gallium phosphide, Ti substitutional on Ga (Ti_Ga), charge 0, spin 1/2, about D2 symmetry, nucleus: P with 4 Ga at 2.35 to 2.36 Å, 5.97 Å from the atom with the most spin, mean of 4 alike; DFT-HSE06 (remark: the isotropic part lacks core polarization); smallest-magnitude principal value of the ³¹P hyperfine tensor: 2.24 MHz; ³¹P hyperfine parameter A_yy (principal value of intermediate magnitude): 2.34 MHz; ³¹P principal hyperfine coupling constant (largest in magnitude): 3.57 MHz